Q: What does r2SCAN with HSE06 band edges give for Sr vacancy in SrMg2S3 [P-3m1] (remark: further charges may be stable)?
A: The zero-phonon transition energy for electron capture by the q = +2 defect is 2.33 eV, the relaxation energy for electron capture in charge state +2 is 1.51 eV, the avg. phonon energy (e⁻ capture at q = +2) is 25 meV, the lower bound on the electron–phonon coupling strength (Huang–Rhys S) for electron capture at defect charge +2 is 61.5, the classical barrier height E$_b$ for radiationless electron capture at defect charge +2 is 0.11 eV and the PL band maximum ħω_max for radiative capture of a CBM electron in charge state +2 is 0.82 eV.

Q: What does DFT-r2SCAN give for the (103) facet of zirconium vanadium germanide ZrVGe [I4/mmm] (outermost layer V, subsurface Ge and, on the other side, outermost layer Ge, subsurface Zr)?
A: The γ$_{avg}$ is 2.37 J/m² and the mean direction-averaged surface stress (tensile positive) is 1.7 N/m.

Q: What does r2SCAN with HSE06 band edges give for interstitial nitrogen (N$_\text{i}$) in magnesium tin nitride MgSnN$_2$ [Pna2$_1$] (remark: further charges may be stable)?
A: The unpaired electron number in the q = +3 state is 0.00, the unpaired electron number in the q = +2 state is 1, the unpaired electron number in the q = +1 state is 2 and the unpaired electron number in the q = 0 state is 1.

Q: What does DFT-HSE06 give for zinc replacing indium (ZnIn) in bixbyite In$_2$O$_3$ [Ia$\bar{3}$] (Wyckoff position 24d at (0.28, 0, 0.25))?
A: The ε(+/2+) − E$_v$ is 0.64 eV, the E$_c$ − ε(+/2+) is 1.96 eV, the ε(-/+) − E$_v$ is 1.14 eV and the E$_c$ − ε(-/+) is 1.45 eV.

Q: What does DFT-HSE06 give for copper replacing hafnium (CuHf) in monoclinic HfO$_2$ [P2$_1$/c]?
A: The zero-phonon transition energy for hole capture by the q = -3 defect is 4.22 eV, the Franck–Condon shift for hole capture at charge -3 is 1.26 eV, the mean phonon energy E$_{ph}$ for capture of a hole by the -3 charge state is 59 meV, the lower-bound estimate of the Huang–Rhys parameter S for hole trapping in charge state -3 is 21.2, the classical hole capture barrier (q = -3) is 1.74 eV and the E$_{em}$ (radiative h⁺ capture, initial charge -3) is 2.96 eV.

Task: estimate the DFT-r2SCAN result for the (011) surface of TiCo2B4 [Immm] (ending in half a plane of Ti over Co).
Answer: work function 4.08 eV

Q: What does r2SCAN with HSE06 band edges give for Ni on Zn's site in KZn4P3 [R-3m] (site 6c at 0 0 0.2, in the growth that favours it most)?
A: The formation energy E$_f$ of the defect with charge 0 for a Fermi level at the top of the valence band is 1.24 eV, the formation energy E$_f$ of the defect with charge -1 for a Fermi level at the top of the valence band is 1.31 eV and the formation energy E$_f$ of the defect with charge -2 for a Fermi level at the top of the valence band is 2.14 eV.

Task: estimate the r2SCAN+rVV10 result for a random substitutional alloy of Ag$_{0.067}$Pb$_{0.933}$Se [Fm$\bar{3}$m].
Answer: ΔH$_{mix}$ 16.3 meV per atom, interaction parameter Ω 0.524 eV per shared site, spin magnetisation per atom 0.00 Bohr magnetons per atom, ρ 8.22 g/cm³ and excess volume relative to Vegard's law -0.1 %

Q: What does DFT-r2SCAN give for a fluorine–calcium defect pair (FN–CaGa) in alpha-GaN?
A: The binding energy E$_b$ (> 0 is attractive) for Ca$_\text{Ga}$ (q = -1) + F$_\text{N}$ (q = +2) ⇌ (Ca$_\text{Ga}$-F$_\text{N}$) (q = +1) is 1.91 eV and the binding energy E$_b$ (> 0 is attractive) for Ca$_\text{Ga}$ (q = -1) + F$_\text{N}$ (q = 0) ⇌ (Ca$_\text{Ga}$-F$_\text{N}$) (q = -1) is 1.06 eV.

Task: estimate the r2SCAN with HSE06 band edges result for hydrogen in an interstitial position (H$_\text{i}$) in radium indium oxide Ra$_2$In$_2$O$_5$ [Ima2] (at the chemical potential limit most favorable to the defect).
Answer: formation energy (E$_F$ = E$_g$/2) -0.17 eV

Task: estimate the r2SCAN with HSE06 band edges result for hydrogen in an interstitial position (H$_\text{i}$) in O$_8$PbSe$_2$U [Pmc2$_1$].
Answer: unpaired electron number in the q = +1 state 0.00 and unpaired electron number in the q = 0 state 1

Q: What does DFT-r2SCAN give for intermetallic Sr$_6$Mg$_{23}$ (110) [Fm$\bar{3}$m] (outermost layer half a plane of Mg, subsurface Sr$_2$Mg$_{11}$)?
A: The work function is 3.42 eV.